Calculated properties

HSE06 gives Hf substituting for V in V3Co (Pm-3n) (1 in 24) a substitution energy of 1.1 eV.
PBEsol gives Pt incorporated on the Au sublattice (PtAu) (site 1 of 3) in ScAu3O6 (P-1) (1-in-9 replacement) a substitution energy of -0.4 eV.
PET-OMat-S (machine-learned potential) gives Cd incorporated on the Zn sublattice (CdZn) in Ag2ZnGeS4 (Pmn21) (1-in-4 replacement) a substitution energy of 0.3 eV.
OFR2 predicts that Ag incorporated on the Rh sublattice (AgRh) (next to 8 Pt and 4 Rh) in Rh3Pt4Pd (C2/m) (1-in-12 replacement) (remark: doubtful: it includes the strain energy of another functional's geometry) has a substitution energy of 0.3 eV.
vdW-DF2 predicts that W incorporated on the Pu sublattice (WPu) in plutonium selenide (Fm-3m) (1-in-16 replacement) (remark: doubtful: it includes the strain energy of another functional's geometry) has a substitution energy of 5.2 eV.
optB88-vdW gives I incorporated on the Se sublattice (ISe) (site 5 of 5) in Zr2Sn3S5Se5 (P3m1) (1-in-15 replacement) (remark: doubtful: it includes the strain energy of another functional's geometry) a substitution energy of -0.1 eV.
r²SCAN predicts that Ru incorporated on the Ir sublattice (RuIr) (9-fold site) in Ir5Sn7 (I4mm) (1-in-15 replacement) has a substitution energy of 0.4 eV.
PBEsol predicts that Sr incorporated on the Ba sublattice (Sr_Ba) (10-fold site) in Ba3VO5 (I4/mcm) (1-in-12 replacement) has a substitution energy of 0.4 eV.
PBEsol predicts that Ni substituting for Al in LiCd2AlSe4 (I-4) (1 in 5) has a substitution energy of 3.2 eV.
vdW-DF-cx predicts that Ta incorporated on the Zr sublattice (TaZr) (next to 6 Cu and 6 P) in Zr3Fe2Cu2P4 (P-3m1) (1-in-9 replacement) (remark: doubtful: it includes the strain energy of another functional's geometry) has a substitution energy of 2.2 eV.
LDA gives Al substituting for B in GaBNP (Pmc21) (1 in 8) (remark: doubtful: it includes the strain energy of another functional's geometry) a substitution energy of -0.7 eV.
HSE06 predicts that Pb incorporated on the Co sublattice (PbCo) in Ta2Co (I4/mcm) (1-in-8 replacement) has a substitution energy of 1.9 eV.
GAM predicts that Au incorporated on the Mg sublattice (AuMg) in ordered Mg0.2Hg0.4Zn0.4Te (I-4m2) (1-in-5 replacement) (remark: doubtful: it includes the strain energy of another functional's geometry) has a substitution energy of 1.5 eV.
HSE06 gives O incorporated on the N sublattice (ON) (4-fold site) in Li3H3N2 (Pm) (1-in-8 replacement) (remark: doubtful: it includes the strain energy of another functional's geometry) a substitution energy of -0.1 eV.
r²SCAN predicts that Cd incorporated on the Ga sublattice (CdGa) in La5Ga2 (C2/c) (1-in-8 replacement) has a substitution energy of 0.7 eV.
r²SCAN predicts that Ga substituting for Al in MgLaPt4Al2 (R-3m) (1 in 8) has a substitution energy of 0.7 eV.
HSE06 gives Ge incorporated on the As sublattice (GeAs) (8-fold site) in ordered SrAg2Sb0.5As1.5 (C222) (1-in-9 replacement) a substitution energy of 0.3 eV.
PBEsol gives Sn incorporated on the Sb sublattice (SnSb) in cubic Ti3Sb (1-in-8 replacement) a substitution energy of 0.3 eV.
PET-MAD-S 1.6 (machine-learned potential) predicts that In substituting for Sc (12-fold site) in Sc3AsTe (P21/m) (1 in 18) has a substitution energy of 0.7 eV.
LDA predicts that W incorporated on the Nb sublattice (WNb) in YNb2Al4 (I4/mmm) (1-in-8 replacement) (remark: doubtful: it includes the strain energy of another functional's geometry) has a substitution energy of 0.3 eV.
HSE06 gives Zn incorporated on the Ni sublattice (ZnNi) in Heusler LiNi2Ge (1-in-16 replacement) (remark: doubtful: it includes the strain energy of another functional's geometry) a substitution energy of 0.6 eV.
r2SCAN+SOC gives N incorporated on the C sublattice (N_C) (next to 3 Hf and 3 Ta) in V2HfTa2C5 (R3m) (1-in-20 replacement) a substitution energy of -1.3 eV.
PBEsol gives In substituting for Mg in Ba2Mg3Zn (R-3m) (1 in 12) a substitution energy of -0.9 eV.
LDA gives As incorporated on the Sb sublattice (AsSb) (site 4 of 5) in Ga3Al3PSb5 (Pmm2) (1-in-10 replacement) (remark: doubtful: it includes the strain energy of another functional's geometry) a substitution energy of -0.5 eV.